Computed values

crystal; symmetry; method; ΔEf [eV/atom]; lab value
monoclinic RuSbS; P2_1/c, #14; DFT-r2SCAN; -0.5; -
orthorhombic Th3Ni4Si4; Immm, #71; DFT-r2SCAN; -0.9; -
orthorhombic Zr3InN; Cmcm, #63; DFT-r2SCAN; -1.1; -
scheelite-type YVO4; I4_1/a, #88; B3LYP; -3.3; -
orthorhombic Ca23MgGe4O32; Cmmm, #65; DFT-HSE06; -2.7; -
triclinic Y17Ir6SbO36; P1, #1; r²SCANh; -3.0; -
orthorhombic Y3CoAl3; Imm2, #44; DFT-r2SCAN; -0.4; -
4H-BaRhO3; -; DFT-r2SCAN; -1.8; -
rhombohedral Mg3Ga2S6; R3, #146; DFT-r2SCAN; -1.2; -
monoclinic LiLuCl4; P2/c, #13; DFT-r2SCAN; -2.4; -
tetragonal Ti2GaAl; P4/mmm, #123; DFT-r2SCAN; -0.5; -
cubic ScHf3O; Pm-3m, #221; DFT-r2SCAN; -1.1; -
orthorhombic Mn7C3; Pnma, #62; DFT-r2SCAN; 0.0; formation enthalpy = -112.2 kJ/mol, or -0.1163 eV/atom (298 K)
hexagonal Zr2TcAl3; P6_3/mmc, #194; DFT-r2SCAN; -0.6; -
orthorhombic ScMgNi; Cmcm, #63; DFT-r2SCAN; -0.3; -
rhombohedral IrCu3; R-3m, #166; DFT-r2SCAN; 0.1; -
hexagonal CdTi4N3; P6_3/mmc, #194; DFT (LDA); -1.7; -
Sr2MgWO6; I4/m; r²SCAN+rVV10; -3.1; -
silicocarnotite-type Ca3Y2Si3O12; -; DFT-r2SCAN; -3.4; -
L12 YIn3; -; DFT (LDA); -0.5; -
cubic Sc3ZnN; Pm-3m, #221; DFT-r2SCAN; -1.1; -
Ag16In8Al8Se31S; P1; HSEsol; -0.6; -
monoclinic Mo3MnB4; Pm, #6; DFT-r2SCAN; -0.5; -
cubic Sr3CaO4; Pm-3m, #221; PBE0; -2.8; -
orthorhombic Rh3B; Cmcm, #63; DFT-r2SCAN; -0.2; -
monoclinic Sr8Fe3N8; C2/m, #12; DFT-r2SCAN; -0.8; -
C14 HfAl2; P6_3/mmc, #194; r²SCAN+rVV10; -0.5; -
monoclinic GeSeS; P2_1/c, #14; r²SCAN+rVV10; -0.3; -
monoclinic Na2VO3; C2/m, #12; r²SCAN+rVV10; -2.3; -
Sc5C; R-3m; DFT-r2SCAN; -0.3; -
orthorhombic SrMg2Rh; Cmcm, #63; DFT-r2SCAN; -0.3; -
cubic AcMnO3; Pm-3m, #221; DFT-r2SCAN; -3.0; -